Computed values

HSE06@PBE predicts that the (010) surface of Li₂GaAlO₄ in C2/m (film 5.7 angstroms in thickness) has an EA of 2.69 eV.

DFT-PBE predicts that the (110) surface of cubic CdS in F4̄3m (film 12.5 angstroms in thickness) has an EA of 4.52 eV. In experiments on CdS (P63mc), the electron affinity is 4.5 eV.

DFT-r2SCAN predicts that a two-dimensional (2D) nanosheet of alpha-SnO in P4/nmm (2-layer slab) has an EA of 3.46 eV. Measurements on SnO (P4/nmm) find an electron affinity of 3.8 eV (printed film about 4 nm thick, UPS).

DFT-PBEsol predicts that the (010) surface of Nb₂AsP in Pc (film 14.3 angstroms in thickness) has an EA of 4.06 eV.

DFT-PBEsol gives the (010) surface of SiO₂ in Cc (film 8.8 angstroms in thickness) an EA of 4.89 eV. Measurements on SiO2 (amorphous) find an electron affinity of 0.9 eV (298 K).

DFT-PBEsol gives a two-dimensional (2D) nanosheet of BiSbTe₃ an EA of 4.56 eV.

DFT-r2SCAN gives a two-dimensional (2D) nanosheet of Cr₄O₄BrCl₃ (remark: doubtful) an EA of 4.67 eV.

DFT-PBEsol predicts that a sheet of Pd3SeS5 (remark: doubtful) has an EA of 5.10 eV.

HSE06+D4 predicts that the (112̄0) surface of InGaAsBi in R3m (film 4.4 angstroms in thickness) has an EA of 3.38 eV.

DFT-PBEsol predicts that the (010) surface of α-V₂O₅ in Pmmn (film 17.5 angstroms in thickness) has an EA of 5.63 eV. When V2O5 (Pmmn) is measured, the electron affinity is 6.46 eV.

DFT-PBEsol gives a two-dimensional (2D) nanosheet of GeSi₃H (Br substituted for the outermost H atoms) an EA of 4.86 eV.

DFT-PBEsol gives the (0001) surface of Sr3GaN3 in P63/m (10.7 Å film) an EA of 2.81 eV.